Simulation summary

Task: estimate the HSE06 on r²SCAN geometries result for a Zn atom (bonded to 4 O; 3.60 Å from the defect) at interstitial H (charge -1; as a hydroxyl; nearest metals Ga at 2.4 Å, Zn at 2.5 Å, Ga at 2.5 Å, Zn at 2.7 Å and Zn at 2.8 Å) in melt-quenched amorphous InGaZnO4 (quench rate 3 K/ps) (remark: such values missed their lab check; a learned potential made the glass; it may ionize in a larger cell; metals trap two of the electrons, and in HSE06 such forms are almost never as stable as charge +1; includes a lasting rearrangement of the glass).
Answer: ⁶⁷Zn C_Q 12.2 MHz